Computed values

formula	symmetry	functional	remark	magnetic moment [μB/atom]
GdLuO3	Cm	r2SCAN meta-GGA	the magnetic order is undecided	0.47
Pr$_{2}$SiO$_{4}$CN$_{2}$	#2	r2SCAN meta-GGA	4f moments left out	0.00
CoNaSi	#129	r2SCAN meta-GGA	-	0.00
V$_{2}$NiS$_{4}$	#227	r2SCAN meta-GGA	-	0.29
TlNa$_{3}$Rb$_{2}$O$_{4}$	#11	r2SCAN meta-GGA	-	0.00
K2TcCl6	Fm-3m	HSE06+D3	-	0.00
Bi$_{2}$Ni$_{3}$Y$_{3}$Sb	#156	r2SCAN meta-GGA	-	0.00
Cr$_{3}$BaO$_{6}$	#12	r2SCAN meta-GGA	the magnetic order is undecided	0.00
ReHfC$_{2}$	#194	DFT (PBE)	-	0.00
ZnFe$_{2}$Y$_{2}$Si$_{3}$	#38	r2SCAN meta-GGA	-	0.63
GaMnLa	#129	r2SCAN meta-GGA	-	0.00
bismuth(III) oxide (Bi$_{2}$O$_{3}$)	#227	DFT (PBE)	-	0.00
RbYSe2	P63/mmc	r2SCAN+rVV10	-	0.00
orthorhombic copper germanium selenide	-	r2SCAN meta-GGA	-	0.00
GaCoLuGe	#63	r2SCAN meta-GGA	-	0.00
YRh2H6	C2/m	r2SCAN meta-GGA	-	0.00